Computed values

Li$_3$(CN$_2$)(N$_3$) (Cm, #8) | DFT (r2SCAN) | average volume per atom 11.7 A^3/atom
Rb$_2$KVF$_6$ (P2$_1$/c, #14) | r2SCAN+U | compression modulus 41 GPa
Ni$_4$TiGeO$_8$ (F$\bar{4}$3m, #216) | r2SCAN+U | calculated density 5.62 g/cm3 | energy relative to the most stable decomposition products 2 meV atom⁻¹
BiOBr (C2/m, #12) | DFT (PBE) | net magnetization 0.00 μ_B/atom
murdochite-type Mg$_6$MnO$_8$ | r2SCAN+U | volumetric swelling on lithium uptake 1.1 % | V$_{avg}$ for Li intercalation 2.36 V | mean binding energy of lithium atoms occupying interstitial voids 2.36 eV/atom | energy above competing phases after full Li insertion 13 meV atom⁻¹ | mean potential for lithium intercalation 2.36 V
CuSe$_2$Br (P2$_1$/c, #14) | r2SCAN+rVV10 | net magnetization 0.00 μ_B/atom
La$_4$Fe$_3$O$_{12}$ (R$\bar{3}$, #148) | DFT (r2SCAN) | highest magnetic moment on any atom 3.44 Bohr magnetons | spontaneous magnetization 0.00 T | magnitude of the spin polarisation of the Fermi-level density of states 0.0 % | E(lowest non-FM order) − E(FM) -3 meV per magnetic atom
Cs3Mo2Cl9 (R3m) | r2SCAN+U | ΔE$_f$ -1.79 eV/atom
Ba$_2$Pd$_4$Ag$_3$In$_3$ (Cmmm, #65) | DFT (r2SCAN) | ΔE$_f$ -0.47 eV/atom
Cd$_3$SeS$_2$I$_4$ (Pm, #6) | hybrid DFT (HSE06) | net magnetization 0.00 μ_B/atom
NaCaVF$_5$ (Pmc2$_1$, #26) | r2SCAN+U | highest magnetic moment on any atom 2.29 Bohr magnetons | spontaneous magnetization 0.00 T | E(lowest non-FM order) − E(FM) -1 meV per magnetic atom
Co5O8 (F-43m) | r2SCAN+rVV10 | average volume per atom 9.6 A^3/atom
BaNi2(AsO4)2 (R-3) | r2SCAN+U | calculated density 5.26 g/cm3
CaLa$_2$As$_2$I$_2$ (R$\bar{3}$m, #166) | DFT (PBE) | ΔE$_f$ -1.51 eV/atom
SrFe$_2$Al$_9$ (P6/mmm, #191) | DFT (r2SCAN) | highest magnetic moment on any atom 1.11 Bohr magnetons | spontaneous magnetization 0.00 T | magnitude of the spin polarisation of the Fermi-level density of states 0.0 % | E(lowest non-FM order) − E(FM) -37 meV per magnetic atom
BaRh3PbBi2 (R-3m) | DFT (r2SCAN) | computed energy band gap 0.00 eV
ZnVO$_3$ (Pnma, #62) | DFT (r2SCAN) | average volume per atom 11.5 A^3/atom
PdRhO$_4$ (P2/m, #10), double counting: following, kelvin: 600 | PBEsol+DMFT at 600 K | proportion of states on the magnetic ions at the poorer edge of the DMFT band gap, defined as 0 if the gap is absent or set by a broad band 0.0 %
GeSe (Cmcm, #63) | r2SCAN+rVV10 | calculated density 5.54 g/cm3 | energy relative to the most stable decomposition products 79 meV atom⁻¹ | cohesive energy E$_c$ 3.54 eV/atom; vs observed: GeSe (Pnma): cohesive energy = 642 kJ/mol (heats of formation); GeSe (orthorhombic, Pnma): density = 5.52 g/cm³
ordered BaI$_{1.5}$Br$_{0.5}$ (C2/m, #12) | hybrid DFT (HSE06) | net magnetization 0.00 μ_B/atom
Sr$_4$MnO$_5$ (C2, #5) | r2SCAN+U | average volume per atom 16.0 A^3/atom
HfNb$_2$O$_7$ (P6$_3$/mmc, #194) | DFT (PBE) | net magnetization 0.00 μ_B/atom
MnRuAs (P$\bar{6}$2m, #189) | DFT (r2SCAN) | calculated density 8.66 g/cm3 | cohesive energy E$_c$ 4.52 eV/atom | N(E$_F$) 0.201 per eV per atom
PdS$_2$O$_7$ (P2$_1$, #4) | r2SCAN+rVV10 | net magnetization 0.00 μ_B/atom